First-principles data

amorphous SiO₂ with 4.1 OH/nm², bis(hexafluoroacetylacetonato)copper adsorbed on a full inhibitor layer of (dimethylamino)trimethylsilane (bound by SiMe3(NMe2) + H* → SiC3H9* + C2H7N; 2.8 per nm²), less one molecule per cell,, 1.45 nm² of surface per supercell by transition-state theory on HSE06-D3(BJ)//r2SCAN+rVV10 (remark: not checked against measurements; one patch of a glass that a learned potential made; the slab has a lower form; with estimated vibrations) → Arrhenius activation energy of molecular desorption (250 °C) 0.77 eV, log10 of the rate constant of molecular desorption in s⁻¹ (150 °C) 9.3, log10 of the rate constant of molecular desorption in s⁻¹ (250 °C) 11.0, log10 of the rate constant of molecular desorption in s⁻¹ (350 °C) 12.2